First-principles data

When V4Co5 in No. 139 is calculated with DFT-r2SCAN, the ρλ along the worst axis is 23.3 ×10⁻¹⁶ Ω m².
We ran DFT-r2SCAN on Li2MnGeSe4 in Pmn21 and found that its net spin moment is 0.00 μB per atom.
We ran DFT-r2SCAN on CaRuGa2 in No. 62 and found that its electronic density of states at the Fermi level N(E_F) is 0.48 per eV per atom.
When ordered CrTeI0.5Cl0.5 in No. 25 is calculated with r2SCAN+rVV10, the mean atoms-in-molecules (AIM) basin volume for Cr is 11.8 Å³, the mean atoms-in-molecules (AIM) basin volume for Te is 33.7 Å³, the mean atoms-in-molecules (AIM) basin volume for I is 42.7 Å³ and the mean atoms-in-molecules (AIM) basin volume for Cl is 30.1 Å³.
We ran r2SCAN+U on Sr2BiFeO5 in No. 36 and found that its principal EFG component V_zz at the Bi site is -60.6 ×10²¹ V/m², its electric field gradient asymmetry η at the bismuth nucleus is 0.16, its magnitude of the Bi quadrupole coupling constant is 618 MHz, its highest pure quadrupole resonance frequency of bismuth is 103 MHz, its principal EFG component V_zz at the Fe site is 8.09 ×10²¹ V/m² and its electric field gradient asymmetry η at the iron nucleus is 0.50.
We ran DFT-r2SCAN on Nb2CoPt in No. 123 and found that its unscreened Drude plasma energy is 5.88 eV, its lowest principal unscreened plasma frequency is 5.05 eV, its lowest-energy plasmon is 14.30 eV, its localised surface plasmon Q factor (−ε_1/ε_2) for 633 nm light is 0.16, its total solar absorptance of an opaque surface is 34 % and its VLT (10 nm film) is 16 %.
When Sc2W4Si5 in No. 72 is calculated with DFT-r2SCAN, the E_f is -0.50 eV per atom.
We ran r2SCAN+rVV10 on Ni3IrTe8 in No. 12 and found that its real part ε_1 of the complex permittivity for 633 nm light is -6.5 and its imaginary relative permittivity (2nk) at 633 nm is 21.
We ran r2SCAN+SOC on CdGa2Te2Se2 in C2 and found that its valence-band spin splitting is 0.00 meV, its linear spin-splitting coefficient for holes is 0.09 eV Å, its conduction band spin-splitting energy is 0.00 meV and its conduction-band spin-splitting constant α is 0.22 eV Å.
When Li2CeFeH8 in P2/m is calculated with DFT-r2SCAN, the Ce 5d PDOS per atom integrated over occupied states is 1.9, the occupied Ce 5d band centre relative to E_F is -3.61 eV, the Ce 4f PDOS per atom integrated over occupied states is 1.2, the occupied Ce 4f band centre relative to E_F is -0.40 eV, the Fe 3d PDOS per atom integrated over occupied states is 6.9 and the occupied Fe 3d band centre relative to E_F is -2.31 eV.
We ran GW (G₀W₀@r2SCAN) on ullmannite-type BiIrSe and found that its calculated electronic band gap is 1.10 eV.
We ran r2SCAN+U on YBiCr2O8 in No. 22 and found that its Y 4d PDOS per atom integrated over occupied states is 1.1, its occupied Y 4d band centre relative to the VBM is -4.82 eV, its Bi 6s PDOS per atom integrated over occupied states is 1.8, its occupied Bi 6s band centre relative to the VBM is -9.18 eV, its Bi 6p PDOS per atom integrated over occupied states is 1.1 and its occupied Bi 6p band centre relative to the VBM is -5.87 eV.
We ran DFT-r2SCAN on MnFeAl2 in No. 65 and found that its avg. Im ε_inter for λ from 800 to 2500 nm is 34.
When KGeBr3 in P21/m is calculated with DFT-HSE06, the calculated electronic band gap is 3.80 eV.
We ran r2SCAN+U on Sc3TiO6 in No. 2 and found that its mean atoms-in-molecules (AIM) basin volume for Sc is 8.7 Å³, its mean atoms-in-molecules (AIM) basin volume for Ti is 8.1 Å³ and its mean atoms-in-molecules (AIM) basin volume for O is 13.8 Å³.
We ran r2SCAN+rVV10 on magnesium indium telluride in No. 121 and found that its mean atomic volume is 35.1 A^3/atom.